KCeP$_{2}$S$_{6}$ (space group P2$_{1}$/c) was studied in DFT-r2SCAN, where its electron occupation of the 3p subshell per sulfur atom equals 4.6 and its sulfur 3p band centre (filled states only, valence band top at zero) equals -2.95 eV.
Within DFT-r2SCAN, ZnHf$_{6}$N$_{3}$ (space group P2$_{1}$/m) is found to have an electron occupation of the 3d subshell per zinc atom of 9.9, a centre of gravity of the occupied Zn 3d states with respect to the Fermi energy of -7.42 eV, an electron occupation of the 5d subshell per hafnium atom of 2.8, a centre of gravity of the occupied Hf 5d states with respect to the Fermi energy of -2.64 eV, an electron occupation of the 2p subshell per nitrogen atom of 4.1 and a centre of gravity of the occupied N 2p states with respect to the Fermi energy of -5.43 eV.
Cu$_{3}$Te$_{2}$ (space group P4mm) was studied in DFT-r2SCAN, where its electron occupation of the 3d subshell per copper atom equals 9.8, its centre of gravity of the occupied Cu 3d states with respect to the Fermi energy equals -2.98 eV, its electron occupation of the 5s subshell per tellurium atom equals 1.9, its centre of gravity of the occupied Te 5s states with respect to the Fermi energy equals -11.79 eV, its electron occupation of the 5p subshell per tellurium atom equals 4.6 and its centre of gravity of the occupied Te 5p states with respect to the Fermi energy equals -3.54 eV.
Ca$_{4}$GeBr$_{4}$ (space group C2/m) was studied in r²SCAN+rVV10, where its electron occupation of the 4s subshell per germanium atom equals 1.7, its germanium 4s band centre (filled states only, valence band top at zero) equals -7.54 eV, its electron occupation of the 4p subshell per germanium atom equals 4.6, its germanium 4p band centre (filled states only, valence band top at zero) equals -1.09 eV, its electron occupation of the 4p subshell per bromine atom equals 5.7 and its bromine 4p band centre (filled states only, valence band top at zero) equals -5.51 eV.
tungsten(V) fluoride (space group C2/c) was studied in r²SCAN+U+rVV10, where its electron occupation of the 5d subshell per tungsten atom equals 2.9, its tungsten 5d band centre (filled states only, valence band top at zero) equals -5.51 eV, its electron occupation of the 2p subshell per fluorine atom equals 5.5 and its fluorine 2p band centre (filled states only, valence band top at zero) equals -4.93 eV.
Within DFT-r2SCAN, Ni$_{13}$ZnGe$_{8}$ (space group P3$_{1}$21) is found to have an electron occupation of the 4p subshell per germanium atom of 3.1 and a centre of gravity of the occupied Ge 4p states with respect to the Fermi energy of -4.65 eV.
LaCoN3 (space group P-1) was studied in DFT-r2SCAN, where its electron occupation of the 5d subshell per lanthanum atom equals 1.5, its lanthanum 5d band centre (filled states only, valence band top at zero) equals -3.48 eV, its electron occupation of the 4f subshell per lanthanum atom equals 0.2, its lanthanum 4f band centre (filled states only, valence band top at zero) equals -2.14 eV, its electron occupation of the 3d subshell per cobalt atom equals 7.5 and its cobalt 3d band centre (filled states only, valence band top at zero) equals -2.03 eV.
Within r²SCAN+rVV10, CsCaCdI$_{5}$ (space group C2/c) is found to have an electron occupation of the 5p subshell per cesium atom of 6.0, a cesium 5p band centre (filled states only, valence band top at zero) of -7.05 eV, an electron occupation of the 4d subshell per cadmium atom of 10, a cadmium 4d band centre (filled states only, valence band top at zero) of -7.59 eV, an electron occupation of the 5p subshell per iodine atom of 5.7 and an iodine 5p band centre (filled states only, valence band top at zero) of -1.06 eV.
Within r²SCAN+rVV10, KPt$_{2}$Se$_{3}$ (space group R$\bar{3}$m) is found to have an electron occupation of the 3p subshell per potassium atom of 6.0, a potassium 3p band centre (filled states only, valence band top at zero) of -13.85 eV, an electron occupation of the 5d subshell per platinum atom of 8.7, a platinum 5d band centre (filled states only, valence band top at zero) of -2.71 eV, an electron occupation of the 4p subshell per selenium atom of 4.5 and a selenium 4p band centre (filled states only, valence band top at zero) of -3.16 eV.
La$_{5}$ZnSe$_{4}$ (space group I4/mmm) was studied in r²SCAN+rVV10, where its electron occupation of the 4p subshell per selenium atom equals 4.4 and its centre of gravity of the occupied Se 4p states with respect to the Fermi energy equals -4.30 eV.
Within DFT-r2SCAN, VMnAs (space group Pnma) is found to have an electron occupation of the 4p subshell per arsenic atom of 4.1 and a centre of gravity of the occupied As 4p states with respect to the Fermi energy of -4.79 eV.
Within DFT-r2SCAN, SrZn$_{2}$Al (space group Cmcm) is found to have an electron occupation of the 3d subshell per zinc atom of 10, a centre of gravity of the occupied Zn 3d states with respect to the Fermi energy of -7.35 eV, an electron occupation of the 3p subshell per aluminum atom of 3.5 and a centre of gravity of the occupied Al 3p states with respect to the Fermi energy of -2.39 eV.
ScTaRh$_{2}$ (space group P4/mmm) was studied in DFT-r2SCAN, where its electron occupation of the 3d subshell per scandium atom equals 1.8, its centre of gravity of the occupied Sc 3d states with respect to the Fermi energy equals -2.73 eV, its electron occupation of the 5d subshell per tantalum atom equals 3.8, its centre of gravity of the occupied Ta 5d states with respect to the Fermi energy equals -3.00 eV, its electron occupation of the 4d subshell per rhodium atom equals 8.3 and its centre of gravity of the occupied Rh 4d states with respect to the Fermi energy equals -3.26 eV.
Within DFT-r2SCAN, Ru$_{2}$HfGa (space group P4/mmm) is found to have an electron occupation of the 4d subshell per ruthenium atom of 7.4, a centre of gravity of the occupied Ru 4d states with respect to the Fermi energy of -2.18 eV, an electron occupation of the 5d subshell per hafnium atom of 2.8, a centre of gravity of the occupied Hf 5d states with respect to the Fermi energy of -2.94 eV, an electron occupation of the 4s subshell per gallium atom of 1.0 and a centre of gravity of the occupied Ga 4s states with respect to the Fermi energy of -7.29 eV.
Cs$_{2}$KGaSb$_{2}$ (space group Ibam) was studied in r²SCAN+rVV10, where its electron occupation of the 5p subshell per cesium atom equals 6.0, its cesium 5p band centre (filled states only, valence band top at zero) equals -9.69 eV, its electron occupation of the 3p subshell per potassium atom equals 6.0, its potassium 3p band centre (filled states only, valence band top at zero) equals -14.87 eV, its electron occupation of the 4s subshell per gallium atom equals 1.2 and its gallium 4s band centre (filled states only, valence band top at zero) equals -5.96 eV.
Na$_{2}$Zn$_{2}$S$_{3}$ (space group C2/c) was studied in DFT-r2SCAN, where its electron occupation of the 3d subshell per zinc atom equals 10, its zinc 3d band centre (filled states only, valence band top at zero) equals -6.08 eV, its electron occupation of the 3p subshell per sulfur atom equals 5.3 and its sulfur 3p band centre (filled states only, valence band top at zero) equals -1.99 eV.
YCoSi (space group Pnma) was studied in DFT-r2SCAN, where its electron occupation of the 4d subshell per yttrium atom equals 2.3, its centre of gravity of the occupied Y 4d states with respect to the Fermi energy equals -2.47 eV, its electron occupation of the 3d subshell per cobalt atom equals 7.9, its centre of gravity of the occupied Co 3d states with respect to the Fermi energy equals -1.87 eV, its electron occupation of the 3p subshell per silicon atom equals 3.1 and its centre of gravity of the occupied Si 3p states with respect to the Fermi energy equals -2.92 eV.
Within DFT-r2SCAN, Fr$_{2}$TlYF$_{6}$ (space group Fm$\bar{3}$m) is found to have an electron occupation of the 6s subshell per thallium atom of 1.9, a thallium 6s band centre (filled states only, valence band top at zero) of -1.92 eV, an electron occupation of the 6p subshell per thallium atom of 0.5, a thallium 6p band centre (filled states only, valence band top at zero) of -3.65 eV, an electron occupation of the 4d subshell per yttrium atom of 1.1 and an yttrium 4d band centre (filled states only, valence band top at zero) of -3.26 eV.
Within DFT-r2SCAN, HfRhAuZn (space group I$\bar{4}$m2) is found to have an electron occupation of the 5d subshell per hafnium atom of 3.3, a centre of gravity of the occupied Hf 5d states with respect to the Fermi energy of -3.44 eV, an electron occupation of the 4d subshell per rhodium atom of 8.5, a centre of gravity of the occupied Rh 4d states with respect to the Fermi energy of -3.03 eV, an electron occupation of the 5d subshell per gold atom of 9.5 and a centre of gravity of the occupied Au 5d states with respect to the Fermi energy of -6.17 eV.
LuZn$_{2}$ (space group Imma) was studied in DFT-r2SCAN, where its electron occupation of the 5d subshell per lutetium atom equals 2.8, its centre of gravity of the occupied Lu 5d states with respect to the Fermi energy equals -2.21 eV, its electron occupation of the 4f subshell per lutetium atom equals 14, its centre of gravity of the occupied Lu 4f states with respect to the Fermi energy equals -5.11 eV, its electron occupation of the 3d subshell per zinc atom equals 9.9 and its centre of gravity of the occupied Zn 3d states with respect to the Fermi energy equals -7.36 eV.
Within r²SCAN+rVV10, C$_{11}$H$_{14}$N$_{2}$O$_{4}$ (space group P2$_{1}$) is found to have an electron occupation of the 2p subshell per nitrogen atom of 2.8 and a nitrogen 2p band centre (filled states only, valence band top at zero) of -6.57 eV.
Within r²SCAN+rVV10, Y$_{6}$BiAs$_{4}$ (space group Cmcm) is found to have an electron occupation of the 4d subshell per yttrium atom of 2.0, an electron occupation of the 6s subshell per bismuth atom of 1.6, a centre of gravity of the occupied Bi 6s states with respect to the Fermi energy of -11.23 eV, an electron occupation of the 6p subshell per bismuth atom of 3.9, a centre of gravity of the occupied Bi 6p states with respect to the Fermi energy of -2.76 eV and an electron occupation of the 4s subshell per arsenic atom of 1.5.
Within r²SCAN+U+rVV10, Ag$_{3}$MoCl$_{7}$ (space group Cm) is found to have an electron occupation of the 4d subshell per silver atom of 9.9, a silver 4d band centre (filled states only, valence band top at zero) of -1.99 eV, an electron occupation of the 4d subshell per molybdenum atom of 4.4, an electron occupation of the 3p subshell per chlorine atom of 5.5 and a chlorine 3p band centre (filled states only, valence band top at zero) of -2.85 eV.
La$_{3}$Ni$_{2}$Ga$_{3}$ (space group C2/m) was studied in DFT-r2SCAN, where its electron occupation of the 4s subshell per gallium atom equals 1.2, its centre of gravity of the occupied Ga 4s states with respect to the Fermi energy equals -6.30 eV, its electron occupation of the 4p subshell per gallium atom equals 2.1 and its centre of gravity of the occupied Ga 4p states with respect to the Fermi energy equals -1.93 eV.